Calculated properties

Within LAK on r2SCAN geometries, a Ga atom (bonded to 4 O; 2.65 Å from the defect) at interstitial H (charge -1; as a hydroxyl; nearest metals Ga at 2.3 Å, Ga at 2.7 Å, Ga at 2.7 Å, Ga at 2.7 Å and In at 2.8 Å) in amorphous In-Ga oxide (In:Ga = 1:5) (remark: such values missed their lab check; a learned potential made the glass; metals trap two of the electrons, and in HSE06 such forms are almost never as stable as charge +1; includes a lasting rearrangement of the glass; the sign means little, as η is near 1) is found to have a quadrupole interaction constant C_Q of the ⁷¹Ga nucleus of -10.2 MHz.
Within HSE06 on r2SCAN geometries, an O atom (bonded to 3 In and 1 Ga; 2.62 Å from the defect) at an O vacancy (charge 0; the missing O was bonded to 1 In, 2 Ga and 1 Zn; nearest metals Ga at 1.6 Å, Ga at 1.6 Å, In at 2.2 Å, Zn at 2.4 Å and In at 3.7 Å) in non-crystalline In–Ga–Zn oxide with [In]:[Ga]:[Zn] = 2:1:1 (remark: such values missed their lab check; a learned potential made the glass; the sign means little, as η is near 1) is found to have a C_Q (e²qQ/h) of ¹⁷O of -2.40 MHz.
A Ga atom (bonded to 4 O; 3.62 Å from the defect) at an O vacancy (charge 0; the missing O was bonded to 2 Ga and 1 Zn; nearest metals Ga at 1.5 Å, Ga at 1.7 Å, Zn at 2.6 Å, Zn at 3.2 Å and Ga at 3.6 Å) in amorphous Ga-Zn oxide (Ga:Zn = 2:1) was studied in r²SCAN (remark: such values missed their lab check; a learned potential made the glass), where its quadrupole interaction constant C_Q of the ⁷¹Ga nucleus equals -6.7 MHz and its η (EFG) equals 0.25.
2H-MoS2:Sb (P63/mmc, [Sb] = 7.7×10²⁰ cm⁻³, 2.08% of S sites) (bulk layered compound, periodic impurities in the neutral charge state, lattice vectors from r2SCAN+rVV10 before doping, SOC off) was studied in LAK on r2SCAN+rVV10 geometries (remark: not checked against measurements), where its E_VBM − E_F equals 0.348 eV and its ε_c − ε_F equals 1.343 eV.
Within r²SCAN, a Zn atom (bonded to 4 O; 2.31 Å from the defect) at an O vacancy (charge 0; the missing O was bonded to 1 Ga and 3 Zn; nearest metals Zn at 1.6 Å, Zn at 1.7 Å, Ga at 1.8 Å, Zn at 2.3 Å and Zn at 3.5 Å) in amorphous ternary oxide containing gallium and zinc in a mole ratio of 1 to 2 (remark: not checked against measurements; a learned potential made the glass; with the core hole its sign may differ) is found to have a ΔE_B(Zn 1s, initial state) with respect to the pristine-film Zn average of 0.48 eV and a Zn 1s BE shift (initial state only, same atom, defective minus pristine) of 0.15 eV.
An O atom (bonded to 1 Si at 1.60 Å and 1 Al at 1.72 Å with an angle of 123°; bonded to the added Al; 4.2 Å into the amorphous SiO2 from the electrode's outer plane) at Al on Si's site (3.0 Å into the amorphous SiO2 from the electrode's outer plane) in a stack of metal-insulator-metal stack (amorphous SiO2, W(110) electrodes, O excess of 1.8 atoms/nm²) was studied in r2SCAN ΔSCF (remark: atoms' shifts narrowly missed their lab check; one small model of the interface; the stack has a lower, rebuilt form; includes a wider rearrangement of the stack; the shift's zero is unsure by a few tenths of an eV), where its O 1s XPS chemical shift from the mean binding energy 3–5.5 Å from the metal electrode in defect-free amorphous SiO2 equals -1.29 eV.
Within r²SCAN, Mg at the (11-21)[1-100] symmetric tilt grain boundary in hcp Ru (substituting for Ru, 2.39 solute atoms per nm²) is found to have a d_min(Mg-Ru) of 2.53 Å, a Mg solute Bader net charge of 1.59 e and an increase in normal expansion over the pure, solute-free grain boundary of 0.01 Å.
CH3CCCHCCHCH adsorbed on Co/Si-terminated CoSi2(110) was studied in r2SCAN+rVV10//rev-vdW-DF2 (remark: the same calculation in rev-vdW-DF2 missed its lab check), where its ΔE_form (ref. CH4(g) and H2(g)) equals 7.66 eV.
Within LAK on r2SCAN geometries, an O atom (bonded to 2 In and 2 Zn; 2.94 Å from the defect) at an O vacancy with one H 2.2 Å away (charge -1; as H on metal; the missing O was bonded to 1 Ga and 2 Zn; the metals nearest to the vacant site are In at 1.6 Å, In at 1.8 Å, Ga at 2.5 Å, Zn at 2.6 Å and Zn at 3.2 Å) in non-crystalline In–Ga–Zn oxide with [In]:[Ga]:[Zn] = 2:1:3 (remark: such values missed their lab check; a learned potential made the glass; the structure isn't a minimum in HSE06; metals trap two of the electrons, and in HSE06 such forms are almost never as stable as charge +1; includes a lasting rearrangement of the glass) is found to have a C_Q (e²qQ/h) of ¹⁷O of 1.90 MHz.
Within PBEsol ΔSCF on r2SCAN+rVV10 geometries, an O atom (bonded to C, and to Cu of the surface) of intact adsorbed HCOOH on bare Cu(100) (coverage 0.99 per nm²) is found to have an O 1s binding energy (referenced to the Fermi level, calibrated to one measured line) of 532.36 eV.
Within rev-vdW-DF2, CH3OH_ad → CH3O_ad + H_ad on the (010) facet of ScSi terminated by both Sc and Si (axis lengths c < a < b) (remark: this method missed its lab check) is found to have an E_TS − E_IS, with the adsorbed reactant as initial state of 0.40 eV and an apparent activation energy relative to the gas-phase reactant of -0.56 eV.
Within r2SCAN+rVV10, a single Pd atom adsorbed on the Cl-passivated Si(100)-2×1 surface with one Cl per dimer atom (remark: this method missed its lab check on barriers; the adatom is metastable, as it's lower once it enters or rearranges the surface; it may sink or react before it hops) is found to have a surface migration energy by the hopping mechanism, easiest direction of 0.142 eV and an adatom migration barrier for hopping in the second most favorable direction of 0.803 eV.
Within HSE, a pair made of an Al dopant on a Sn site and an In dopant on a Sn site in rutile tin dioxide (charge -1, spin 1/2, about Cs symmetry, nucleus: Sn with 6 O at 2.05 to 2.07 Å, 4.83 Å from the atom with the most spin) is found to have a net spin within the atom's Voronoi cell of 0.000 electrons.
Within r2SCAN ΔSCF on r2SCAN+rVV10 geometries, an N atom (in C12H33HfN4; bonded to 2 C and Hf, and to Ga of the surface) of reacted Hf(NEtMe)4 (turned into C12H33HfN4 (with H from the slab, on Ga and O)) on amorphous InGaZnO4 with 6.9 OH per nm² (coverage 0.43 per nm²) (remark: not checked against measurements; one small patch, and a learned potential made the glass; the surface is metastable, as it has a lower form; other products may be lower) is found to have a ΔBE(N 1s) relative to N bonded to 2 C and 1 Hf in Hf(NEtMe)4(g) of 0.42 eV, a ΔBE_initial-state(N 1s) vs. N bonded to 2 C and Hf in Hf(NEtMe)4(g) of 1.30 eV and a final-state component of ΔBE(N 1s) vs. N bound to 2 C and Hf in Hf(NEtMe)4(g) of -0.88 eV.
Mg on Si's site next to Ti on Si's site in β-Si3N4 (P63/m) (net spin 1 μB at charge -1 and 0 μB at charge -2) was studied in DD-r2SCAN (remark: such barriers missed their lab check, and real ones can be far lower), where its Marcus barrier for hole capture in charge state -2 equals 0.25 eV.
Within r²SCAN, interstitial O in Re (P63/mmc) (most stable site, O next to 4 Re, O taken from O2 gas) (remark: this method missed its lab check on heats of solution) is found to have an E_sol (no ZPE) of 0.02 eV and a heat of solution with zero-point correction of 0.10 eV.
A pair made of a Hf dopant on an Al site and a Zn dopant on an Al site in 2H-aluminum nitride (charge -1, spin 1/2, about Cs symmetry, nucleus: Al with 4 N at 1.87 to 1.91 Å, 3.26 Å from the atom with the most spin) was studied in PBEsol on HSE06 geometries (remark: the isotropic part lacks core polarization), where its ²⁷Al Fermi contact coupling A_iso equals 44.0 MHz and its ²⁷Al dipolar hyperfine coupling b (A_∥ = a_iso + 2b) equals 1.54 MHz.
substitutional Hf at a lattice site 1.7 Å below the ferromagnetic Ni(100) surface was studied in rev-vdW-DF2 (remark: this method missed its lab check on pure metals), where its ΔE for host + Hf(s) → host with Hf replacing one Ni + Ni(s, ferromagnetic) equals -1.44 eV and its E_segr from a like site at 5.2 Å depth to this site (negative if exothermic) equals -0.16 eV.
Within HSE, a Be dopant on a Sr site in tausonite (strontium titanate) (remark: this charge state isn't settled) is found to have a d_NN(Be–O) at q = +2 of 1.58 Å, a beryllium displacement from the lattice site in the +2 charge state of 1.14 Å, a d_NN(Be–O) at q = 0 of 1.56 Å and a beryllium displacement from the lattice site in the 0 charge state of 1.40 Å.
A pair made of a C dopant on an O site and a Mg dopant on a Hf site in monoclinic hafnium oxide (charge +1, spin 1/2, on the O site with 3 Hf at a mean 2.08 Å, about C1 symmetry, nucleus: Hf with 7 O at 2.01 to 2.27 Å and 1 C at 2.66 Å, 2.66 Å from the atom with the most spin) was studied in r2SCAN on HSE06 geometries, where its net spin within the atom's Voronoi cell equals 0.007 electrons.
Within ωB97X-D3(BJ), the transition state of the gas-phase ligand exchange RhF6 + In(CH3)3 → Rh(CH3)F5 + In(CH3)2F (quartet path, step 2 of 2) is found to have a scissile Rh–F bond distance of 2.45 Å, a Mayer bond order of the reaction's scissile Rh–F bond of 0.21, a scissile In–C bond distance of 4.67 Å, a Mayer bond order of the reaction's scissile In–C bond of 0.00, a r(Rh–C) for the bond made in the reaction of 2.99 Å and a Mayer bond index of the Rh-C bond that the reaction creates of 0.20.
The band of the antisymmetric Mo-Cl stretch of Cl bonded to Mo (the higher in wavenumber of 2 such; one mode per cell) at the reacting site before the step O-MoCl4* + AlMe3 → O-MoMeCl3* + AlMe2Cl (earlier: MoCl5 binds at O-H and loses Cl as HCl) on α-cristobalite SiO2(101) with 4.9 single silanols per nm² (1.6 nm² cell) was studied in rev-vdW-DF2, where its average interatomic distance in the bonds that stretch equals 2.254 Å.
A Cl atom (bonded to Ta; Cl-Ta 2.32 Å) of intact adsorbed TaCl5 on bare m-ZrO2(-111) surface (surface coverage 0.75 nm⁻²) was studied in PBEsol ΔSCF on r2SCAN+rVV10 geometries (remark: not checked against measurements), where its Cl 2p3/2 binding energy shift with respect to the mean Cl bonded to Ta in the free TaCl5 molecule (5 atoms) equals -2.31 eV.
Within r²SCAN, a free-standing 0.65 nm thick (11-20) film of MoP (P-6m2) (4 atomic layers, with 5.6 O atoms/nm² adsorbed in an ordered layer on the top face) (remark: magnetic here, unlike the bulk, perhaps spuriously) is found to have a geometry-optimised interlayer separation (layers 1 and 2 from the top) of 1.684 Å, a geometry-optimised interlayer separation (layers 2 and 3 from the top) of 1.610 Å and a geometry-optimised interlayer separation (layers 3 and 4 from the top) of 1.543 Å.